Calculated properties

Crystal, Case, Method, Remark, Result
Si–O bond cleavage in SiF3-OB(OH)2 (a borosilicate glass cluster model) by H3PO4 in aqueous solution, "3 further explicit waters, etchant at 1 mol/L, associative path", r2SCAN-D4/SMD//B3LYP-D4, this method missed its lab check, "relative Gibbs energy of the pre-reactive complex (25 °C, separated reactants as zero) 20.7 kJ/mol; free energy of intermediate 1 (adduct) at 25 °C with respect to the separated reactants 3.4 kJ/mol; G_rel of the second TS (H transfer and Si–O bond formation, 25 °C, zero at the isolated reactants) 19.4 kJ/mol; ΔG(IM2) relative to isolated reactants (adduct, T = 25 °C) 2.3 kJ/mol; Gibbs free energy of the third intermediate (adduct) relative to the separated reactants at 25 °C 10.2 kJ/mol; G(INT4, adduct) − G(separated reactants) at 25 °C 18.9 kJ/mol"
SiON wet-etch step in which OH⁻ cleaves the Si-O bond of the model cluster Si(NH2)3-OSiH3 in water, "3 further explicit waters, etchant at 1 mol/L, associative path", ωB97M-V/C-PCM//B3LYP-D4, this method missed its lab check, "relative Gibbs energy of the pre-reactive complex (25 °C, separated reactants as zero) 40.7 kJ/mol; ΔG‡(TS1) vs. separated reactants (Si–O formation + H transfer, 25 °C) 71.9 kJ/mol; Gibbs energy of the addition intermediate at 25 °C measured from the isolated reactants 22.3 kJ/mol; Gibbs free energy of TS2 (Si–O bond cleavage) relative to the separated reactants at 25 °C 49.3 kJ/mol; relative free energy of the product complex (PC) at 25 °C, with the sum of the isolated reactants set to zero 2.4 kJ/mol"
aqueous Si-O scission with HF as the etching species (Si(OSiH3)2F-OSiH3 cluster for SiO2), "3 further explicit waters, etchant at 1 mol/L, associative path", DLPNO-CCSD(T)/CBS//B3LYP-D4 plus ωB97M-V/SMD solvation, this method missed its lab check, "relative Gibbs energy of the pre-reactive complex (25 °C, separated reactants as zero) 36.2 kJ/mol; ΔG‡(TS1) vs. separated reactants (Si–F formation + H transfer, 25 °C) 51.4 kJ/mol; Gibbs energy of the addition intermediate at 25 °C measured from the isolated reactants 44.5 kJ/mol; Gibbs energy of the Si–O cleavage/H-transfer transition state TS2 at 25 °C relative to the reactants at infinite separation 48.1 kJ/mol; relative free energy of the product complex (PC) at 25 °C, with the sum of the isolated reactants set to zero 30.1 kJ/mol"
breaking of the germanium-germanium bond in GeH(GeH3)F-GeH3 (a molecular model of germanium) by the HF2⁻ ion in water, "3 further explicit waters, etchant at 1 mol/L, associative path", ωB97M-V/C-PCM//B3LYP-D4, this method missed its lab check, "relative Gibbs energy of the pre-reactive complex (25 °C, separated reactants as zero) 29.1 kJ/mol; free energy of intermediate 1 (adduct) at 25 °C with respect to the separated reactants 21.1 kJ/mol; Gibbs free energy change at 25 °C from the separated reactants to the second intermediate, with the bond broken and a new group bonded to the central atom 114.2 kJ/mol; ΔG(TS3, 2 H transfers) vs. separated reactants at 25 °C 149.5 kJ/mol; relative free energy of the product complex (PC) at 25 °C, with the sum of the isolated reactants set to zero 8.3 kJ/mol"
SiON wet-etch step in which HF2⁻ cleaves the Si-O bond of the model cluster Si(NH2)(OH)2-OSiH3 in water, "3 further explicit waters, etchant at 1 mol/L, associative path", DLPNO-CCSD(T)/CBS//B3LYP-D4 plus ωB97M-V/SMD solvation, this method missed its lab check, "relative Gibbs energy of the pre-reactive complex (25 °C, separated reactants as zero) 17.8 kJ/mol; ΔG‡(TS1) vs. separated reactants (Si–F formation, 25 °C) 44.0 kJ/mol; free energy of intermediate 1 (adduct) at 25 °C with respect to the separated reactants -27.9 kJ/mol; Gibbs energy of the Si–F bond-forming transition state (TS2) at 25 °C measured from the reactants at infinite separation 24.1 kJ/mol; ΔG(IM2) relative to isolated reactants (adduct, T = 25 °C) -23.6 kJ/mol; free energy of the third transition state (Si-O bond breaking) with respect to the isolated reactants at 25 °C 34.5 kJ/mol"
"reaction of Si(SiH3)(OH)2-SiH3 with H2O2/NH3 in water (Si-Si bond oxidation, silicon cluster model)", "3 further explicit waters, etchant at 1 mol/L, its parts already together, multistep oxidation", ωB97M-V/C-PCM//B3LYP-D4, this method missed its lab check, "relative Gibbs energy of the pre-reactive complex (25 °C, separated reactants as zero) 20.0 kJ/mol; ΔG‡(TS1) vs. separated reactants (Si–O formation, 25 °C) 54.6 kJ/mol; Gibbs energy of the addition intermediate at 25 °C measured from the isolated reactants 25.5 kJ/mol; Gibbs free energy change from the separate reactants to transition state 2 (Si–O bond formation, Si–Si and O–O bond rupture, H transfer) at 25 °C 43.4 kJ/mol; relative free energy of the product complex (PC) at 25 °C, with the sum of the isolated reactants set to zero -528.1 kJ/mol"
hydrolysis of the Hf–N bond by liquid water in the Hf(OH)3-NHHf(OH)3 cluster model of an oxidized hafnium nitride surface, "3 further explicit waters, in pure water, hydrolysis", LC-ωPBE-D3(BJ)/SMD//B3LYP-D4, "this method missed its lab check; includes the metal's uptake of water; the metal may hold too few waters; forms with a further bridge, which can be much lower, were left out", "relative Gibbs energy of the pre-reactive complex (25 °C, separated reactants as zero) -151.4 kJ/mol; free energy change from the separate reactants to the Hf-N bond-breaking transition state at 25 °C -100.3 kJ/mol; relative free energy of the product complex (PC) at 25 °C, with the sum of the isolated reactants set to zero -203.1 kJ/mol"
Ge cluster model GeH(GeH3)2-GeH3 undergoing Ge-Ge oxidation by peroxyacetic acid in water, "3 further explicit waters, etchant at 1 mol/L, one-step oxidation", PBE0-D3(BJ)/SMD//B3LYP-D4, this method missed its lab check, "relative Gibbs energy of the pre-reactive complex (25 °C, separated reactants as zero) 22.0 kJ/mol; Gibbs energy of the transition state relative to the separated reactants (2 Ge-O bonds form, Ge-Ge breaks and O-O breaks, 25 °C) 127.8 kJ/mol; relative free energy of the product complex (PC) at 25 °C, with the sum of the isolated reactants set to zero -310.2 kJ/mol"
the aqueous cleavage of the Ga-N bond of Ga(OH)2(H2O)-NHGa(OH)2(H2O) (a cluster model of GaN) by H2SO4, "3 further explicit waters, etchant at 1 mol/L, its parts already together, a path on which the metal first binds the new group", ωB97M-V/C-PCM//B3LYP-D4, "this method missed its lab check; includes the metal's uptake of water; the metal may hold too few waters; forms with a further bridge, which can be much lower, were left out", "relative Gibbs energy of the pre-reactive complex (25 °C, separated reactants as zero) -29.5 kJ/mol; G_rel of the intermediate after coordination of a new non-water ligand to the metal and before bond cleavage (25 °C, reference: separated reactants) -76.2 kJ/mol; Gibbs free energy of TS2 (Ga–N bond cleavage) relative to the separated reactants at 25 °C -19.4 kJ/mol; relative free energy of the product complex (PC) at 25 °C, with the sum of the isolated reactants set to zero -79.6 kJ/mol"
Si–N bond-breaking reaction between NH3 and Si(NH2)3-NHSiH3 (silicon nitride in the cluster approximation) under aqueous conditions, "3 further explicit waters, etchant at 1 mol/L, associative path", ωB97M-V/SMD//B3LYP-D4, this method missed its lab check, "relative Gibbs energy of the pre-reactive complex (25 °C, separated reactants as zero) 21.4 kJ/mol; ΔG‡(TS1) vs. separated reactants (Si–N formation, 25 °C) 56.4 kJ/mol; free energy of intermediate 1 (adduct) at 25 °C with respect to the separated reactants 55.6 kJ/mol; ΔG(IM2) relative to isolated reactants (adduct, T = 25 °C) 95.7 kJ/mol; Gibbs energy of the third activated complex (breaking of the Si-N bond and transfer of H) minus that of the separated reactants at 25 °C 109.7 kJ/mol; relative free energy of the product complex (PC) at 25 °C, with the sum of the isolated reactants set to zero 19.1 kJ/mol"
the aqueous oxidation of the Si-Si bond of Si(AsH2)(SiH3)(OH)-SiH3 (a cluster model of silicon with arsenic) by HO2⁻, "3 further explicit waters, etchant at 1 mol/L, multistep oxidation", PBE0-D3(BJ)/SMD//B3LYP-D4, this method missed its lab check, "relative Gibbs energy of the pre-reactive complex (25 °C, separated reactants as zero) -16.8 kJ/mol; ΔG‡(TS1) vs. separated reactants (Si–O formation, 25 °C) 25.4 kJ/mol; Gibbs energy of the addition intermediate at 25 °C measured from the isolated reactants -1.0 kJ/mol; Gibbs free energy change from the separate reactants to transition state 2 (Si–O bond formation, Si–Si and O–O bond rupture, H transfer) at 25 °C 13.9 kJ/mol; relative free energy of the product complex (PC) at 25 °C, with the sum of the isolated reactants set to zero -513.4 kJ/mol"
aqueous Ge-O scission with HCl as the etching species (Ge(OH)2F-OGe(OH)3 cluster for GeO2), "3 further explicit waters, etchant at 1 mol/L, its parts already together, associative path", ωB97M-V/C-PCM//B3LYP-D4, this method missed its lab check, "relative Gibbs energy of the pre-reactive complex (25 °C, separated reactants as zero) 18.0 kJ/mol; ΔG‡(TS1) vs. separated reactants (Ge–Cl formation, 25 °C) 17.5 kJ/mol; free energy of intermediate 1 (adduct) at 25 °C with respect to the separated reactants 3.4 kJ/mol; G_rel of the 2nd TS (H transfer, 25 °C, reference: reactants at infinite separation) 8.5 kJ/mol; ΔG(IM2) relative to isolated reactants (adduct, T = 25 °C) 0.9 kJ/mol; free energy of the third transition state (Ge-O bond breaking) with respect to the isolated reactants at 25 °C 23.4 kJ/mol"